TiTaH3 in P4/nmm, element: H | PET-OMat, harmonic, on a structure that the potential relaxed and DFT didn't | MLIP-predicted per-axis RMS thermal displacement of H atoms at 298 K 0.138 angstrom
rhombohedral H4 Li1 Ta1 in #166, element: H | PET-MAD, harmonic, on a structure that the potential relaxed and DFT didn't | MLIP-predicted per-axis RMS thermal displacement of H atoms at 298 K 0.137 angstrom
tetragonal H3 Ta1 V1 in #129, element: H | PET-OMat, harmonic, on a structure that the potential relaxed and DFT didn't | MLIP-predicted per-axis RMS thermal displacement of H atoms at 298 K 0.129 angstrom
cubic Gd1 H6 Ir1 Li1 in #216, element: H | PET-OMat, harmonic, on a structure that the potential relaxed and DFT didn't | MLIP-predicted per-axis RMS thermal displacement of H atoms at 298 K 0.181 angstrom